Calculated properties

ScAuZn (P-62m, no. 189) | r2SCAN | Zn-site V_zz 2.09 ×10²¹ V/m²
BaCa2Al (P4/mmm) | r2SCAN | η of the EFG at Ba 0.00 | η of the EFG at Ca 0.00 | η of the EFG at Al 0.00
scheelite hafnium germanate, Al_{Ge}, in the growth environment that most promotes this defect | r2SCAN with HSE06 band edges | defect formation energy at mid-gap -0.09 eV
bismuth oxysulfide (Bi2O2S) (Pnnm, no. 58) | HSE06 with spin–orbit coupling | electrical conductivity per relaxation time σ/τ of the undoped material at 600 K 3.9e-05 ×10¹⁸ per Ω m s
NiAuO2 (R-3m) | r2SCAN+U | unsigned quadrupole coupling constant (QCC) of Au 361 MHz | highest-frequency Au NQR line 181 MHz
tetragonal InGaAs2 (001) [zincblende (100)] grown on cubic GaAs (100), lattice match 2 | r2SCAN+rVV10 | ideal work of separation 2.28 J/m2 | potential step due to the interface dipole 0.01 eV
glassy zinc-tin-oxygen (20 at.% Zn, 20 at.% Sn and 60 at.% O), Ge_{Zn} | HSE06 (remark: this method failed its lab check; a learned potential made the glass; often metastable) | std. dev. of the +2/0 charge transition level (above VBM, over sites) 0.18 eV
LuCr4Al8 (I4/mmm, no. 139) | r2SCAN with spin–orbit coupling | m_orb(Cr) for M ∥ c -0.002 μB | orbital magnetic moment of chromium with spins along the a axis -0.009 μB
FeTa2S6 (Cm) | HSE06 with spin–orbit coupling | intrinsic Seebeck coefficient along the direction of highest electrical conductivity at 900 K -212 uV/K | Seebeck coeff. (intrinsic, 2nd most conductive direction, 900 K) -179 uV/K | 900 K undoped thermopower along the axis of third-highest σ -582 uV/K
Ho on InAlAs2 (001) | r2SCAN with HSE06 band edges (remark: this method failed a lab check: a barrier's change between two contacts on one III–V crystal; this method failed a lab check: a barrier's change between two nitrides or other such compounds on Si or Ge; 4f levels left out) | Φ_Bn 0.28 eV | Φ_Bp 1.08 eV
GdSi on InGaAs2(001) | r2SCAN with HSE06 band edges (remark: this method failed a lab check: a barrier's change between two contacts on one III–V crystal; this method failed a lab check: a barrier's change between two nitrides or other such compounds on Si or Ge; 4f levels left out) | Φ_Bn -0.04 eV | Φ_Bp 0.56 eV
BaRh2Ge4S6 (Pbca, no. 61), Vac_{S}, on the 8c site with fractional coordinates (0.0, 0.55, 0.0) | HSE06 | (2+/+) defect level above the top of the valence band 0.65 eV | (2+/+) defect level below the bottom of the conduction band 1.41 eV | (+/0) defect level above the top of the valence band 0.70 eV | (+/0) defect level below the bottom of the conduction band 1.36 eV | (0/2-) defect level above the top of the valence band 1.55 eV | (0/2-) defect level below the bottom of the conduction band 0.51 eV
monoclinic hafnia, nearest-neighbor O_{i}–W_{Hf} pair | HSE06 (remark: shallow levels aren't counted) | maximum stable charge 4 e
Ba2Nb2O7 (Cmc21, no. 36), Ba_{i}, in the growth environment that most promotes this defect | r2SCAN with HSE06 band edges | defect formation energy at the valence band maximum (q = +2) -3.96 eV | defect formation energy at the valence band maximum (q = +1) -0.01 eV | defect formation energy at the valence band maximum (q = 0) 3.97 eV
BaInGeF (P4/nmm, no. 129), conduction-band electrons | HSE06 with spin–orbit coupling | thermopower at 600 K for a doping level of 1e+20 cm⁻³ 2 uV/K | thermopower at 600 K for a doping level of 1e+21 cm⁻³ 2 uV/K
Ca3BN3 (P4/mmm), O on N's site, site 1c at 0.5 0.5 0, in the growth that favours it most | r2SCAN with HSE06 band edges | defect formation energy at the valence band maximum (q = 0) 0.07 eV
alpha-AuSe (C2/m), electrons | r2SCAN with spin–orbit coupling (remark: The undoped crystal's own electrons and holes change the coefficient by 10 μV/K or more up to 10²⁰ per cm³ at 300 K, up to 10²¹ at 600 K and up to 10²¹ at 900 K, and the second set's often at heavier doping and lower temperature too. Those values hang on the overlap, and on giving electrons and holes the same relaxation time. r2SCAN can close a real gap. HSE06 gives these bands no gap) | thermopower at 300 K for a doping level of 1e+18 cm⁻³ -4 uV/K | thermopower at 300 K for a doping level of 1e+19 cm⁻³ -4 uV/K | thermopower at 300 K for a doping level of 1e+20 cm⁻³ -5 uV/K
SrCuInS3 (P21/m, no. 11), vanadium-on-Cu substitution | DD-RSH-CAM | (2+/+) defect level above the top of the valence band 1.13 eV | (2+/+) defect level below the bottom of the conduction band 1.19 eV | (+/0) defect level above the top of the valence band 2.01 eV | (+/0) defect level below the bottom of the conduction band 0.32 eV | (0/-) defect level above the top of the valence band 2.07 eV | (0/-) defect level below the bottom of the conduction band 0.26 eV
Ta2IrTe6 (C2/m, no. 12), 193Ir Mössbauer effect | r2SCAN+rVV10 | quadrupole splitting ΔE_Q of Ir -1.87 mm/s | Ir-site V_zz -11.6 ×10²¹ V/m² | η of the EFG at Ir 0.50
NbRuPtZn (I-4m2) | r2SCAN | Pt-site V_zz 10.7 ×10²¹ V/m² | η of the EFG at Pt 0.00
GdY(PO4)2 (I-4m2) | r2SCAN with spin–orbit coupling | m_orb(Gd) for M ∥ c 0.015 μB | orbital magnetic moment of gadolinium with spins along the a axis 0.014 μB
Mn3As (Cmcm, no. 63) | r2SCAN with spin–orbit coupling | magnetocrystalline anisotropy K 0.024 MJ/m³ | magnetic anisotropy energy (MAE) 0.0030 meV per magnetic atom
TaVO5 (P21/c, no. 14), Ta_{V}, site 4e, (x, y, z) = (0.35, 0.24, 0.91), μ limit with the lowest defect E_form | r2SCAN with HSE06 band edges | defect formation energy at mid-gap 0.69 eV
YPtAs (P63/mmc), electrons | r2SCAN with spin–orbit coupling (remark: The undoped crystal's own electrons and holes change the coefficient by 10 μV/K or more up to 10²¹ per cm³ at 300 K, up to 10²¹ at 600 K and up to 10²¹ at 900 K, and the second set's often at heavier doping and lower temperature too. Those values hang on the overlap, and on giving electrons and holes the same relaxation time. r2SCAN can close a real gap) | thermopower at 300 K for a doping level of 1e+18 cm⁻³ -7 uV/K | thermopower at 300 K for a doping level of 1e+19 cm⁻³ -7 uV/K | thermopower at 300 K for a doping level of 1e+20 cm⁻³ -7 uV/K
Cs2HgI (Cmcm, no. 63) | r2SCAN+rVV10 | Hg-site V_zz -14.2 ×10²¹ V/m² | η of the EFG at Hg 0.86 | unsigned quadrupole coupling constant (QCC) of Hg 133 MHz | highest-frequency Hg NQR line 74.4 MHz
CaCu2F8 (I422, no. 97), hole transport | HSE06 with spin–orbit coupling (remark: The holes are so heavy that they may hop rather than move in bands, which the calculation assumes) | thermopower at 600 K for a doping level of 1e+20 cm⁻³ 452 uV/K | thermopower at 600 K for a doping level of 1e+21 cm⁻³ 258 uV/K
InSiTe (R-3m), neutral In vacancy, In-rich | r2SCAN+rVV10 (remark: ends as another defect, in which one Si atom has moved into the empty site) | E_form 1.4 eV
K4Ru2H7P4O18 (P21/c) | HSE06 | calculated energy gap 2.0 eV
Pt2InGe (Pmmn, no. 59) | r2SCAN | Pt-site V_zz -25.8 ×10²¹ V/m² | η of the EFG at Pt 0.02
SrPd3O4 (Pm-3n, no. 223) | HSE06 with spin–orbit coupling | thermopower S (undoped, T = 300 K) -171 uV/K | thermopower S (undoped, T = 600 K) -92 uV/K | thermopower S (undoped, T = 900 K) -52 uV/K
TaNi5Pt6 (Cmmm, no. 65) | r2SCAN with spin–orbit coupling | orbital magnetic moment of tantalum with spins along the a axis -0.016 μB | m_orb(Ta) for M ∥ c -0.019 μB
zirconium trichloride (ZrCl3) (P63/mcm, no. 193) | revPBE (remark: it relaxed far from the starting structure) | lattice parameter a 8.390 Å | lattice constant c 6.118 Å; vs measured: a = 6.384, c = 6.134 Å (β)